La1 Ni1 O4 Sr1 in I4mm, Sn_Ni, 1 in 5 by hybrid DFT (HSE06) → substitution energy E_sub -2.3 eV
As1 In2 Sb1 in I4̄2d, S_As, 1 in 8 by DFT (PBEsol) → substitution energy E_sub -0.1 eV
β-Na₂ThF₆, S_F (3-fold site), 1 in 18 by hybrid DFT (HSE06) → substitution energy E_sub 5.7 eV
Heusler TiCo₂Al in Fm3̄m, Mn_Ti, 1 in 8 by MACE-MPA-0 (machine-learned potential) → substitution energy E_sub 1.0 eV